Simulation summary

AlFe8Nb2Ta (P3m1), neutral Nb-site vacancy (V_Nb) (next to 3 Al, 12 Fe and 1 Ta), 36-atom supercell / r²SCAN / density of states within about 0.4 eV of the Fermi energy: 0.826 states/eV per atom / spin polarisation in the vicinity of the Fermi level: 2.42 % / net magnetic moment of the simulation cell (spin only): 47.99 Bohr magnetons / maximum site-projected spin moment: 2.546 Bohr magnetons
tungsten diarsenide (C2/m), Ta substituting for W (Ta_W), 16.7% Ta substitution / GGA-PBEsol / density of states within about 0.4 eV of the Fermi energy: 0.412 states/eV per atom